According to r2SCAN+rVV10 with HSE06 band edges, LaCuO<sub>2</sub>(01-12) [R-3m] deposited on BiOBr(001) [P4/nmm] (remark: this method missed its lab check) has a ΔE<sub>c</sub> (film relative to the substrate) of 3.27 eV.
According to r2SCAN with HSE06 band edges, Co on Ta's site in TbTaO4 (C2/c) has a number of singly occupied orbitals in the +2 charge state of 4.